First-principles data

ordered Si₀.₅Ge₀.₅SeS in No. 4, 2:2 superlattice | r2SCAN+D3(BJ) | directionally averaged hole effective mass (harmonic mean): 0.637 m₀
ordered Ba₀.₅Ca₀.₅Mg₂Sb₂ in No. 65, 1:1 superlattice | r²SCAN (remark: doubtful) | directionally averaged hole effective mass (harmonic mean): 0.352 m₀
cubic BaZrO3 in Pm-3m | GGA-PBEsol (remark: doubtful) | directionally averaged hole effective mass (harmonic mean): 1.216 m₀
Ba2SrMgSe2S2 in Pm, 1 + 1 superlattice | GGA-PBEsol | directionally averaged hole effective mass (harmonic mean): 0.446 m₀
AlLaTe₂ in No. 6 | r²SCAN | directionally averaged hole effective mass (harmonic mean): 0.176 m₀ | shear modulus (VRH average): 32.94 GPa | Hill Young's modulus EH: 81.16 GPa | ν_VRH: 0.232 | speed of sound (longitudinal, polycrystalline): 4.007 km s⁻¹ | transverse sound velocity vt of the polycrystalline aggregate: 2.367 km s⁻¹
AlGaS₂Te in No. 44, 1:1 superlattice | TASK | directionally averaged hole effective mass (harmonic mean): 1.958 m₀ | median ħω of optical transitions: 7.151 eV
KAu2As in I-42d | r²SCAN | directionally averaged hole effective mass (harmonic mean): 0.305 m₀
Pt₃Rb₂S₂Se₂ in No. 42, 1:1 superlattice | r²SCAN | directionally averaged hole effective mass (harmonic mean): 0.920 m₀
CaMgN₃P in No. 8, 1:1 superlattice | GGA-PBEsol (remark: doubtful) | directionally averaged hole effective mass (harmonic mean): 2.783 m₀
ordered Sc₀.₅In₀.₅N in No. 115, 1:1 superlattice | TASK | directionally averaged hole effective mass (harmonic mean): 1.202 m₀
BrClH₂O₂PbSr in No. 156, 1:1 superlattice | SCAN | directionally averaged hole effective mass (harmonic mean): 1.802 m₀ | median ħω of optical transitions: 7.827 eV
ordered Ba₀.₅Sr₀.₅CdBiH in No. 11, 2:2 superlattice | r²SCAN | directionally averaged hole effective mass (harmonic mean): 0.324 m₀ | median ħω of optical transitions: 3.078 eV
BaBiHMg in No. 129 | r²SCAN | directionally averaged hole effective mass (harmonic mean): 0.300 m₀
ordered CaSi₀.₅Ge₀.₅O₃ in No. 166, 2:2 superlattice | GGA-PBEsol | directionally averaged hole effective mass (harmonic mean): 0.884 m₀ | shear modulus (VRH average): 140.6 GPa | Hill Young's modulus EH: 345.1 GPa | ν_VRH: 0.227 | speed of sound (longitudinal, polycrystalline): 9.200 km s⁻¹ | transverse sound velocity vt of the polycrystalline aggregate: 5.469 km s⁻¹
O₂PbSn in No. 6, 3:3 superlattice | rev-vdW-DF2 | directionally averaged hole effective mass (harmonic mean): 1.798 m₀
K2ZrTiO6 in P2/m, 2 + 2 superlattice | rMS-RPBEl (remark: doubtful) | directionally averaged hole effective mass (harmonic mean): 4.319 m₀